Computed values

AuAlS2 (R-3m, no. 166) was studied in r²SCAN, where its rms vibrational amplitude of gold in the c direction at 298 K equals 0.072 Å, its rms thermal displacement of Au atoms normal to the c axis at 298 K equals 0.142 Å, its rms vibrational amplitude of aluminum in the c direction at 298 K equals 0.090 Å, its rms thermal displacement of Al atoms normal to the c axis at 298 K equals 0.086 Å, its rms vibrational amplitude of sulfur in the c direction at 298 K equals 0.070 Å and its rms thermal displacement of S atoms normal to the c axis at 298 K equals 0.087 Å.